formula & symmetry & case & functional & index of refraction at λ = 800 nm (if hν is below the direct bandgap) & refractive-index anisotropy Δn at 800 nm (when below the direct energy gap) \\
\hline
Ag$_5$Au$_3$S$_4$ & R$\bar{3}$m & gap: HSE06, wavelength: 800, thickness: 500 & r²SCAN with independent particles and HSE06's gap, at 800 nm & 3.12 & 0.000 \\